DFT results

r2SCAN+rVV10 gives PtBaI (space group Pnma) a shear modulus of elasticity of 15 GPa and a Young's modulus of elasticity of 39 GPa.